Calculated properties

compound; space group; case; theory; result; experiment
orthorhombic Hg2AgBS4; Pmn21, orthorhombic; -; r2SCAN+rVV10; calculated E_g (direct) 1.02 eV; -
monoclinic PtTa2S6; Cc, monoclinic; -; r2SCAN+rVV10; "interlayer sliding barrier 0.68 meV/Å^2; interlayer sliding barrier (at the harder gap if there are two) 0.68 meV/Å^2"; -
monoclinic Al22Mg7O40; C2, monoclinic; -; r²SCAN; "shear modulus of elasticity 108 GPa; elastic modulus 272 GPa"; -
ScTiPd2Sn2; P-4m2; (201) surface; DFT-LDA; surface formation energy 1.69 J/m²; -
trigonal Sn4Pb2Pt2Ir3; P-3m1, trigonal; -; r²SCAN; "calculated density 13.01 g cm⁻³; signed distance to the hull of all other phases (positive above) 55 meV per atom; E_coh 4.92 eV atom⁻¹; N(E_F) 0.47 per eV per atom"; -
rhombohedral Pd2Zr3N2; R-3m, rhombohedral; (10-14) slab; GGA-PBEsol; surface formation energy 1.41 J/m²; -
tetragonal Ba3Ge4Te; I4/mcm, tetragonal; neutral Te vacancy (V_Te); r2SCAN+rVV10; change in total supercell magnetisation on introducing a vacancy 0.19 μ_B; -
trigonal Al3GaP4; P3m1, trigonal; -; r²SCAN; average volume per atom 20.5 A^3/atom; -
monoclinic YTl2Cs6Te4F23; P2/m, monoclinic; -; r2SCAN+rVV10; "calculated density 4.64 g cm⁻³; E_coh 3.86 eV atom⁻¹"; -
NaLaTi2O6; Cmmm; (010) surface; r²SCAN; surface formation energy 1.16 J/m²; -
monoclinic Lu2O5C; C2/c, monoclinic; -; HSE; calculated VBM–CBM gap 6.53 eV; -
MnP-type RhAs; -; -; r2SCAN+rVV10; calculated VBM–CBM gap 0.00 eV; band gap 0 eV (B31, a metal, no gap)
monoclinic Al4Y3LaO12; Pm, monoclinic; -; r²SCAN; formation enthalpy -3.61 eV atom⁻¹; -
tetragonal BeZr2Ge3Se; P4/nmm, tetragonal; -; r²SCAN; formation enthalpy -0.77 eV atom⁻¹; -
orthorhombic VSbO5; P212121, orthorhombic; -; r2SCAN+rVV10; formation enthalpy -2.01 eV atom⁻¹; -
tetragonal Cu2TlSe2; I4/mmm, tetragonal; -; r²SCAN; average volume per atom 21.3 A^3/atom; -